SrTi(AsO4)2(11-2) slab (C2/m) / r2SCAN / surface formation energy: 0.61 J/m^2
intermetallic Sc3TiNi4(110) slab (P4/mmm), no spin / r2SCAN / surface formation energy: 1.49 J/m^2
intermetallic Hf2CuGa3(01-12) slab (P3m1) / r2SCAN / surface formation energy: 1.57 J/m^2
Ge2TeS(010) slab (Pm) / r2SCAN+rVV10 / surface formation energy: 0.43 J/m^2
intermetallic BaPd4Bi2(101) slab (I4/mcm) / r2SCAN (remark: perhaps lowered by a distortion) / surface formation energy: 0.74 J/m^2
strontium thulium niobium oxide (Sr2TmNbO6) (Imm2), (112)-oriented surface / r2SCAN (remark: perhaps lowered by a distortion) / surface formation energy: 1.36 J/m^2
intermetallic Li2LaAu(011) slab (Pmmn) / r2SCAN / surface formation energy: 0.68 J/m^2
intermetallic Mg2Ni2Ga(11-1) slab (C2/c), no spin / r2SCAN / surface formation energy: 1.32 J/m^2